Computed values

MnAu4Se4 (space group I-42m); MACE-MPA-0 (machine-learned potential); enthalpy of formation: -0.02 eV/atom
La3In3Se2S4 (space group P1); DFT-PBEsol; enthalpy of formation: -1.36 eV/atom
Hf2Nb2Ge3 (space group C2/m); DFT (r2SCAN); enthalpy of formation: -0.44 eV/atom
Cu7Rh2 (space group P-31m); SevenNet-l3i5 (machine-learned potential); enthalpy of formation: 0.06 eV/atom